| Formula | Symmetry | Method | Remark | Result |
|---|---|---|---|---|
| Y2AgAl3 | Cm | DFT-r2SCAN | - | product of resistivity and electron mean free path along the least favourable axis 25.7 ×10⁻¹⁶ Ω m²; current spin polarisation P 23 % |
| Ta3Rh | P4/mmm | DFT-r2SCAN | - | absorptive part of the interband relative permittivity at 3 eV 14; absorptive part of the interband relative permittivity at 5 eV 12 |
| K6SnF12 | R-3 | DFT-r2SCAN | - | ΔE_f -2.62 eV/atom |
| Cu2AlCl6 | P-1 | r²SCAN+U+rVV10 | - | NN Al–Cl separation 2.15 Å; NN Cu–Cl separation 2.17 Å |
| Tl2GeCl4 | I4/mmm | r²SCAN+rVV10 | - | electron effective mass for density of states calculations 1.4 m0; CB effective density of states at room temperature 4e+19 cm^-3; energy offset of the second conduction band from the first 0.00 eV; hole mass 0.18 m0; m_dh* 0.47 m0; effective density of states for holes at room temperature 8.1e+18 cm^-3 |
| A15 Ti3Pt | - | DFT-r2SCAN | - | R at λ = 450 nm 51 %; R at λ = 550 nm 63 %; R at λ = 633 nm 67 %; R at λ = 650 nm 67 % |
| LiPdIO6 | P-31c | r²SCAN + spin-orbit coupling | - | valence-band spin splitting Δ_v 0.00 meV; valence-band spin-splitting coefficient α 0.00 eV Å; energy separation of the spin-split conduction bands 0.00 meV; coefficient α of the linear-in-k spin splitting in the conduction band 0.00 eV Å |
| Cs2AgCuBr4 | Fddd | r²SCAN+rVV10 | - | calculated E_g 2.21 eV |
| Ce2BiH3 | C2/m | DFT-r2SCAN | - | ΔE_f -0.80 eV/atom |
| ScTi3As2 | I4mm | DFT-r2SCAN | - | average volume per atom 16.9 Å3/atom |
| RbPbRhCl6 | P312 | r²SCAN+rVV10 | - | splitting of the top two valence bands 0.40 eV |
| Cr3NiAs4 | P2/m | DFT-r2SCAN | - | NN Ni–As separation 2.47 Å; NN Cr–As separation 2.52 Å |
| Rb3AgSe2 | R-3c | r²SCAN+rVV10 | - | splitting of the top two valence bands 0.00 eV |
| Ba2Cu2Ga | Immm | DFT-r2SCAN | - | absorptive part of the interband relative permittivity at 0.5 eV 44; absorptive part of the interband relative permittivity at 0.75 eV 33; absorptive part of the interband relative permittivity at 1 eV 31; absorptive part of the interband relative permittivity at 1.25 eV 22; absorptive part of the interband relative permittivity at 1.5 eV 22; absorptive part of the interband relative permittivity at 2 eV 13 |
| Pr6Mg23C | Fm-3m | DFT-r2SCAN | metallic, and in good metals electrons carry most of the heat | K/G 1.64; speed of sound (longitudinal) 4.94 km s⁻¹; transverse sound velocity 2.86 km s⁻¹; Debye sound velocity v_D 3.18 km s⁻¹; Debye characteristic temperature 323 K; minimum lattice contribution to the thermal conductivity 0.69 W/(m K) |
| Fr2PbCl4 | I4/mmm | r²SCAN+rVV10 | - | average Bader volume per Fr atom 45.6 Å³; average Bader volume per Pb atom 22.6 Å³; average Bader volume per Cl atom 36.4 Å³ |
| La6NiIr2Pt | R3 | DFT-r2SCAN | - | NN La–Ni separation 2.84 Å; NN La–Ir separation 2.90 Å; NN La–Pt separation 2.95 Å |
| FeRuP2 | Pmc21 | DFT-r2SCAN | - | second-order elastic constant C44 113 GPa; second-order elastic constant C55 121 GPa; second-order elastic constant C66 146 GPa |
| Y12Co6Cu | Im-3 | DFT-r2SCAN | - | number of 4d electrons per yttrium atom in filled states 2.1; mean energy of the filled yttrium 4d states measured from the Fermi level -1.47 eV; number of 3d electrons per cobalt atom in filled states 8.0; mean energy of the filled cobalt 3d states measured from the Fermi level -1.78 eV; number of 3d electrons per copper atom in filled states 9.7; mean energy of the filled copper 3d states measured from the Fermi level -2.56 eV |
| Sc4Cu3Ga | R-3m | DFT-r2SCAN | - | DOS at the Fermi level 0.68 per eV per atom |
| MgNiMnF6 | P-31c | r²SCAN+U | - | electron effective mass for density of states calculations 17 m0; CB effective density of states at room temperature 1.8e+21 cm^-3; ΔE to next CB (same spin) 0.00 eV; energy separation to the opposite-spin conduction band minimum 0.67 eV; hole mass 7.0 m0; m_dh* 17 m0 |
| KGdW2O8 | C2/c | DFT-r2SCAN | - | average Bader volume per K atom 18.8 Å³; average Bader volume per Gd atom 14.1 Å³; average Bader volume per W atom 9.2 Å³; average Bader volume per O atom 13.7 Å³ |
| Cr8P5 | Amm2 | DFT-r2SCAN | - | N_3d(E_F) of Cr in states/(eV·Cr atom) 0.49; N_3p(E_F) of P in states/(eV·P atom) 0.15 |
| KMnH2BP2O9 | P21/c | r²SCAN+U | - | second-order elastic constant C11 121 GPa; second-order elastic constant C12 41.8 GPa; second-order elastic constant C13 45.9 GPa; second-order elastic constant C22 54.8 GPa; second-order elastic constant C23 37.7 GPa; second-order elastic constant C33 82.0 GPa |